When a N self-interstitial in gallium mononitride (GaN) (ground-state configuration in each charge state) is calculated with DD-r2SCAN (remark: not checked against measurements), the ΔV<sub>rel</sub> (q = +1, E<sub>F</sub> = E<sub>V</sub>) is 12.7 Å^3, the charge-state +1 relaxation volume, Fermi level pinned to the conduction band edge is 18.7 Å^3, the rate of change of the formation energy with equibiaxial tensile strain in (001), charge +1, Fermi level at the top of the valence band is -289 meV/%, the strain derivative of the defect formation energy for uniaxial stress along [100] (tensile strain positive), charge state +1, E<sub>F</sub> at the VBM, minimum over defect orientations is -121 meV/% and the upper limit over orientations of the formation energy vs. tensile strain slope, uniaxial stress along [100], charge +1, Fermi energy at the valence band edge is -50 meV/%.
We ran rev-vdW-DF2 on CHC* dissociation into CH* and C* on Rh(111) and found that its d<sub>TS</sub>(C–C) of the breaking bond is 2.29 angstrom, its abs(ν<sub>imag</sub>) at the TS, rigid slab is 211 cm⁻¹, its net Bader charge of the adsorbate at the transition state is -0.54 e and its ZPVE correction to the forward barrier height is -0.03 eV.
When the etch step (*N)2(*NH)Si(OH) + HF(g) + H2O(g) → (*N)2(*NH)SiF + H2O(g) + H2O(g) (HF replacing OH, with H2O as the proton's relay) on β-Si<sub>3</sub>N<sub>4</sub>(0001) with 6.0 × 10¹⁴ NH<sub>2</sub>/cm² and 6.0 × 10¹⁴ NH/cm² (1.50 nm² surface cell) is calculated with transition-state theory on rev-vdW-DF2//r2SCAN+rVV10 (remark: r2SCAN+rVV10 missed its lab check on barriers; a higher saddle may lie on the way), the common logarithm of the rate coefficient in s⁻¹ for crossing the barrier from the adsorbed state at 25 °C is -15.1, the common logarithm of the rate coefficient in s⁻¹ for crossing the barrier from the adsorbed state at 250 °C is -3.7 and the common logarithm of the rate coefficient in s⁻¹ for crossing the barrier from the adsorbed state at 600 °C is 2.3.
When hexagonal PtLi (space group #187) is calculated with RPBE + Boltzmann transport (remark: the same calculation in r2SCAN missed its lab check), the electron-phonon resistivity at 373 K along [100] is 4.57 μΩ·cm, the electron-phonon resistivity at 373 K along [001] is 14.7 μΩ·cm and the orientationally averaged phonon-limited resistivity at 373 K is 5.93 μΩ·cm.
We ran LAK on r2SCAN geometries on an O atom (bonded to 1 In, 1 Ga and 2 Zn; 3.09 Å from the defect) at an O vacancy holding two H (charge +2; as one H on metal and a hydroxyl; the missing O was bonded to 3 In; nearest metals In at 2.0 Å, In at 2.1 Å, In at 2.3 Å, Zn at 3.1 Å and In at 3.2 Å) in non-crystalline InGaZnO<sub>4</sub> (remark: such values missed their lab check; a learned potential made the glass) and found that its ¹⁷O NMR quadrupolar coupling parameter C_Q is 2.12 MHz.
When an In atom (bonded to 6 O; 3.86 Å from the defect) at an O vacancy holding one H (charge +1; as H on metal; the missing O was bonded to 2 In and 2 Zn; nearest metals Zn at 1.8 Å, Zn at 2.3 Å, In at 2.5 Å, In at 2.6 Å and Zn at 2.8 Å) in amorphous In-Zn oxide (In:Zn = 1:3) is calculated with LAK on r2SCAN geometries (remark: such values missed their lab check, which had only other elements; a learned potential made the glass), the QCC C_Q for In-115 is 81 MHz.
When the gas-phase dissociative electron attachment e⁻ + Rh(NH2)(chd) → Rh(NH2)⁻ + chd (chd: 1,3-cyclohexadiene) is calculated with B2GP-PLYP-D3(BJ)//ωB97X-D3(BJ) (remark: not checked against measurements), the thermodynamic threshold energy at 0 K is 2.76 eV.
We ran PBEsol + Landauer transport on N solute at the (11-23)[1-100] STGB in hcp Ru (interstitial site, solute coverage 1.21 atoms/nm²) (remark: the same calculation in r2SCAN missed its lab check on pure metals' clean boundaries; may not be converged) and found that its solute-induced increase in specific grain boundary resistance is -0.045 fΩ m², its RA product is 0.603 fΩ m², its mean probability of electron backscattering at the interface is 51.1 % and its areal Landauer conductance is 0.8468 ×10¹⁵ S/m².
We ran transition-state theory on r2SCAN+rVV10 (no better than guessing on published processes) on the initial uptake of RuO4 after the inhibitor butyl(dimethylamino)dimethylsilane (100 Pa; a layer with a one-molecule gap in each cell wherever it stays) on Ru(0001) (clean) vs. a-SiO<sub>2</sub> (4.1 OH nm⁻²) (partial pressure of the precursor: 10 Pa) (remark: this method missed its lab check on sticking probabilities; first steps on ideal surfaces, not a film's selectivity; one patch of a glass that a learned potential made; the slab has a lower form; this approach missed its lab check on selectivity; uptake on Ru(0001) may be too high; uptake on SiO2 may be too high) and found that its log10 of the uptake rate ratio of Ru(0001) to SiO<sub>2</sub> at 150 °C is 10.3, its log10 of the uptake rate ratio of Ru(0001) to SiO<sub>2</sub> at 250 °C is 9.0 and its log10 of the uptake rate ratio of Ru(0001) to SiO<sub>2</sub> at 350 °C is 8.4.
We ran PBEsol + dilute-defect thermodynamics with r2SCAN vibrations on a Si vacancy in orthorhombic titanium monosilicide (TiSi) (space group #62) (remark: the same calculation in r2SCAN missed its lab check on diffusion in compounds) and found that its base-10 logarithm of the equilibrium number of defects per lattice site at 400 °C in the stoichiometric compound is -16.9, its base-10 logarithm of the equilibrium number of defects per lattice site at 400 °C in off-stoichiometric material with 0.2 at.% excess silicon is -26.9 and its base-10 logarithm of the equilibrium number of defects per lattice site at 400 °C in off-stoichiometric material with 0.2 at.% excess titanium is -6.6.
We ran HSE06 on a P atom occupying an O lattice site in m-hafnium dioxide (ground-state configuration in each charge state) (remark: not checked against measurements) and found that its ΔE<sub>form</sub> at ε<sub>vol</sub> = -1.5% (hydrostatic), q = -1, E<sub>F</sub> at VBM is 101 meV, its ΔE<sub>form</sub> at ε<sub>vol</sub> = +1.5% (hydrostatic), q = -1, E<sub>F</sub> at VBM is -102 meV, its ΔE<sub>form</sub> (-2% biaxial strain, (001) plane, q = -1, E<sub>F</sub> at VBM) is 782 meV, its ΔE<sub>form</sub> (+2% biaxial strain, (001) plane, q = -1, E<sub>F</sub> at VBM) is -699 meV, its strain-induced shift in formation energy for charge state q = -1 with E<sub>F</sub> at the valence band maximum, uniaxial stress along [100], ε = -1% is 42 meV and its strain-induced shift in formation energy for charge state q = -1 with E<sub>F</sub> at the valence band maximum, uniaxial stress along [100], ε = +1% is -54 meV.
When borosilicate glass with 4 B per 15 Si and one extra Mo atom (energetically preferred site of each cell, arithmetic mean over cells) is calculated with r2SCAN+rVV10 on r2SCAN geometries (remark: not checked against measurements; the glass is a bond-switching model; inside a band), the (3+/2+) thermodynamic transition level above the valence band edge is -0.18 eV.
We ran TASK on interstitial hydrogen near the interface between amorphous HfO<sub>2</sub> and the underlying amorphous InGa<sub>3</sub>Zn<sub>2</sub>O<sub>8</sub> (distance to interface 2 = 3.3 Å, in a-InGa<sub>3</sub>Zn<sub>2</sub>O<sub>8</sub>, CN(O) = 1 at q = +1, CN(O) = 1 at q = -1) (remark: one site in one model; includes a wider rearrangement of the stack; the H stays a proton, with its electrons on the stack's own atoms; not converged with the cell's size; a charge may be bound only by the small cell; its depth differs with its charge; the same calculation in HSE06 missed its lab check) and found that its effective U for charge state 0 is -1.73 eV.
When Ge substituting for one Mo atom 0.7 Å beneath the stepped Mo(321) surface is calculated with rev-vdW-DF2 (remark: this method missed its lab check on pure metals), the formation energy of substitutional Ge on the Mo site (referenced to the elemental solids) is -1.42 eV and the segregation energy ΔE<sub>seg</sub> referenced to a like site 4.0 Å beneath the surface (negative values favour this site) is -1.55 eV.
We ran HISS on a Ga dangling bond with two As and one O back-bond near the Al<sub>2</sub>O<sub>3</sub>/cation-terminated In<sub>0.5</sub>Ga<sub>0.5</sub>As(001) interface (0.5 Å into the In0.5Ga0.5As from interface 1, the upper cation-terminated (001) face of In0.5Ga0.5As against Al2O3, total charge +1, reaction: Ga-H → bare Ga + H in a nearby bond) (remark: one path at one site in one model; the bonds that change differ from those named; not checked against measurements) and found that its energy of the final state relative to the neutral passivated site alone and a hole at the valence edge of In0.5Ga0.5As is 0.50 eV.
We ran RPBE//r2SCAN+rVV10 on the reaction LaCp3 → C15H14La* + H* (by C-H scission; LaCp3 = tris(cyclopentadienyl)lanthanum) on pristine W(110) (1.13 nm² supercell) (remark: r2SCAN+rVV10 missed its lab check on barriers; crowded by its periodic images; the adsorbed molecule has a nearly broken bond) and found that its ΔE‡ (from the adsorbed state) is 0.22 eV.